[transition-state theory on ωB97M-V//r2SCAN+rVV10] non-crystalline SiO2 with 4.1 surface OH groups per square nanometer, reaction O-H* + Hf(MeCp)2Me(OMe) → O-Hf(MeCp)2Me* + MeOH (Hf(MeCp)2Me(OMe) = methoxo(methyl)bis(methylcyclopentadienyl)hafnium) at a full inhibitor layer of bis(dimethylamino)dimethylsilane (bound by SiMe2(NMe2)2 + H* → SiC4H12N* + C2H7N; 2.1 per nm²), less one molecule per cell,, 1.45 nm² cell, gas at 10 Pa (remark: not checked against measurements; one patch of a glass that a learned potential made; the reference layer relaxed to a lower form; the slab has a lower form; with estimated vibrations): log10 of the net rate per site in s⁻¹ at 150 °C, ignoring competing reactions = 0.1, log10 of the net rate per site in s⁻¹ at 250 °C, ignoring competing reactions = -0.7, log10 of the net rate per site in s⁻¹ at 350 °C, ignoring competing reactions = -1.2